Simulation summary

harmonic transition-state theory on r2SCAN+rVV10//rev-vdW-DF2 run on C–I bond cleavage in chemisorbed CI, leaving C and I adatoms on Ru(0001) (remark: the same calculation in rev-vdW-DF2 missed its lab check on barriers; no saddle was found on the path) finished: log10 of the forward rate constant in s⁻¹ (200 °C) = 13.0, log10 of the forward rate constant in s⁻¹ (300 °C) = 13.1, log10 of the forward rate constant in s⁻¹ (400 °C) = 13.1, log10 of the backward rate constant in s⁻¹ (300 °C, per site at unit coverages) = -5.6
harmonic transition-state theory on r2SCAN+rVV10//rev-vdW-DF2 run on reaction Al(acac)(CH3)2* → Al(CH3)2* + acac* on Mo(110), acac: acetylacetonate (remark: the same calculation in rev-vdW-DF2 missed its lab check on barriers) finished: log10 of the forward rate constant in s⁻¹ (200 °C) = 7.7, log10 of the forward rate constant in s⁻¹ (300 °C) = 8.8, log10 of the forward rate constant in s⁻¹ (400 °C) = 9.5, log10 of the backward rate constant in s⁻¹ (300 °C, per site at unit coverages) = 11.4, log10 of the reaction probability per collision from the gas (300 °C) = 0.0